Compound; Space group; Case; Theory; Atomic volume [Å³ per atom]
BSi2As; I-42d, tetragonal; -; r2SCAN+D4; 16.1
ordered Ba0.25Ca0.75S; P4/mmm, tetragonal; under 2 GPa; GGA-PBEsol; 24.3